Simulation summary

Crystal; Case; Functional; O–H bond length of the H with the most positive partial charge [angstrom]; Zero-point energy [kJ mol⁻¹]; CN of Zn
aqueous [Zn(H3SiO4)2(H2O)3]; "trigonal bipyramidal, singlet, ligand bound by 2 O, protonated at O ×6; ligand, in any protonation state: silicate"; B3LYP-D4/C-PCM with no outer waters; 0.971; 446.1; 5